Simulation summary

Task: estimate the DFT-r2SCAN result for orthorhombic GaMg4Ba (space group Pmma, #51).
Answer: interband ε2 (0.5 eV) 39, interband ε2 (0.75 eV) 30, interband ε2 (1 eV) 34, interband ε2 (1.25 eV) 42, interband ε2 (1.5 eV) 38 and interband ε2 (2 eV) 27

Task: estimate the DFT-r2SCAN result for MnRh3Al2 (space group P-3m1).
Answer: interband ε2 (3 eV) 12 and interband ε2 (5 eV) 6.6

Task: estimate the DFT-r2SCAN result for orthorhombic AlRu2Sc8 (space group Imm2, #44).
Answer: interband ε2 (3 eV) 15 and interband ε2 (5 eV) 6.5

Q: What does r²SCAN+rVV10 give for orthorhombic BiY3Te2 (space group Immm, #71)?
A: The interband ε2 (3 eV) is 7.6 and the interband ε2 (5 eV) is 10.

Task: estimate the DFT-r2SCAN result for tetragonal PdSb2O4 (space group P4/ncc, #130).
Answer: interband ε2 (0.5 eV) 0.05, interband ε2 (0.75 eV) 1.3, interband ε2 (1 eV) 1.2, interband ε2 (1.25 eV) 0.55, interband ε2 (1.5 eV) 0.36 and interband ε2 (2 eV) 1.1

Q: What does DFT-r2SCAN give for cubic Ca4SrBa (space group F-43m, #216)?
A: The interband ε2 (3 eV) is 1.2 and the interband ε2 (5 eV) is 2.7.

Task: estimate the DFT-r2SCAN result for orthorhombic Zn3Ir (space group Pmmn, #59).
Answer: interband ε2 (0.5 eV) 28, interband ε2 (0.75 eV) 41, interband ε2 (1 eV) 34, interband ε2 (1.25 eV) 30, interband ε2 (1.5 eV) 21 and interband ε2 (2 eV) 23

Q: What does DFT-r2SCAN give for orthorhombic Zr4Sc (space group Imma, #74)?
A: The interband ε2 (3 eV) is 16 and the interband ε2 (5 eV) is 7.4.

Q: What does DFT-r2SCAN give for hexagonal Ga2RhY6 (space group P-62m, #189)?
A: The interband ε2 (3 eV) is 13 and the interband ε2 (5 eV) is 6.9.

Task: estimate the r²SCAN+rVV10 result for monoclinic La6Si2BiTe3 (space group C2/m, #12).
Answer: interband ε2 (3 eV) 9.5 and interband ε2 (5 eV) 9.2

Q: What does DFT-r2SCAN give for Ca6PdAg (space group I4/mmm)?
A: The interband ε2 (3 eV) is 2.9 and the interband ε2 (5 eV) is 2.9.

Task: estimate the DFT-r2SCAN result for tetragonal RhRu5V2 (space group I4/mmm, #139).
Answer: interband ε2 (0.5 eV) 117, interband ε2 (0.75 eV) 70, interband ε2 (1 eV) 67, interband ε2 (1.25 eV) 64, interband ε2 (1.5 eV) 48 and interband ε2 (2 eV) 45